First-principles data

GGA-PBE predicts that the (0 1 0) surface plane of ordered Cd$_{0.5}$Zn$_{0.5}$O in Pmc2$_1$ (film thickness 6.1 Å) has an average nearest-neighbor distance ⟨d$_{NN}$⟩ of 1.996 Å, a geometric slab thickness excluding atomic radii of 4.069 Å and a shortest interatomic distance d$_{min}$ of 1.943 Å.
PBE+D3(BJ) gives a two-dimensional (2D) nanosheet of SnHgSeTe in R3m (number of layers: 2) a computed electronic band gap of 0.00 eV.
GGA-PBE predicts that a (001) film of Sc2InN3 (about 10 Å thick ({110} on the underlying cubic axes), with Y for the outermost Sc) has a CBM depth below vacuum of 2.29 eV.
HSE gives Tl$_2$O in R$\bar{3}$m a computed direct band gap of 1.159 eV.
MACE-MPA-0 (machine-learned potential) gives the (11-20) surface of KTiSe2 in R3m (3.7 Å film) a specific surface energy of 0.16 J m⁻².
GGA-PBEsol predicts that rutile RhO$_2$ has a density of states within about 0.2 eV of the Fermi energy of 0.646 states/eV per atom.
HSE gives Si$_3$Ge$_2$Sn in P3m1 a computed width of the largest electronic gap close to E$_F$ of 0.695 eV and a computed energy separation between the highest filled and lowest empty states of 0.695 eV.
As measured, bulk YNbO4 (C2/c) has a band gap of 4.1 eV. GGA-PBEsol gives the (0 0 1) surface plane of YNbO$_4$ in P2/c (film thickness 7.9 Å) a computed electronic band gap of 3.64 eV.
GGA-PBE predicts that NbTi$_7$Si$_8$ in Pmmm has a unit-cell parameter a of 4.288 Å, a b of 7.237 Å and a length of lattice vector c of 7.610 Å.
r2SCAN+D4 gives the (0 1 0) surface plane of Li$_3$Al$_2$GaO$_6$ in C2/m (film thickness 4.3 Å) a specific surface energy of 2.54 J m⁻².
r²SCAN gives zinc-blende SnC in F-43m (remark: doubtful: it includes the strain energy of another functional's geometry) an E$_f$ of 0.69 eV atom⁻¹.
GGA-PBEsol gives the Bi$_\text{Zn}$ defect in ZnWO$_4$ in P2/c (on 1 of 4 sublattice sites) a net spin magnetisation per cell of 0.970 μB and a largest atomic spin magnetic moment of 0.231 μB.
GGA-PBE predicts that Pt3In5Ga in I-4m2 has a density of states within about 0.2 eV of the Fermi energy of 0.423 states/eV per atom.
PET-OMat-S (machine-learned potential) predicts that TiSnSe4 in P2/m (remark: doubtful: it includes the strain energy of another functional's geometry) has an E$_f$ of -0.66 eV atom⁻¹.
GGA-PBEsol predicts that ordered Si$_{0.5}$Sn$_{0.125}$Ge$_{0.375}$ in Pm$\bar{3}$m has a cell volume per atom of 18.6 Å3/atom.
revPBE+D3(BJ) gives a neutral F vacancy (1-fold site) in BiF5 in I4/m (24-atom cell) a computed width of the largest electronic gap close to E$_F$ of 3.441 eV and a computed energy separation between the highest filled and lowest empty states of 0.367 eV.
GGA-PBEsol predicts that a sheet of MoO3 has a CBM depth below vacuum of 6.63 eV.
r²SCAN predicts that the (0 0 1) surface plane of Pt$_3$Ag$_2$ in C2/m (film thickness 4.5 Å) has a density of states within about 0.2 eV of the Fermi energy of 0.827 states/eV per atom.
r²SCAN gives KNa$_2$SbS$_4$ in I$\bar{4}$2m a ⟨ε$_∞$⟩ of 4.050, a n$_∞$ (orientational average) of 2.012 and a n$_e$ − n$_o$ of -0.010.
GGA-PBEsol gives the (0 0 1) surface plane of tetragonal Mn$_2$As in P4/nmm (film thickness 19.0 Å) a WF of 3.64 eV.
GGA-PBEsol predicts that the Va$_\text{Al}^{×}$ defect (site 2 of 3) in ScGaAl$_6$N$_8$ in C2/m (48 atoms per supercell) has a largest atomic spin magnetic moment of 0.143 μB.
GGA-PBE gives the (10$\bar{1}$0) surface plane of ZrTi$_2$N$_3$ in P$\bar{3}$m1 (film thickness 8.0 Å) a WF of 4.02 eV.
GGA-PBE gives the (0001) surface plane of α-Rh$_2$O$_3$ (film thickness 6.9 Å) a valence band maximum below the vacuum level of 4.86 eV.
HSE predicts that a sheet of In2SeS (remark: doubtful) has a valence band maximum below the vacuum level of 6.76 eV.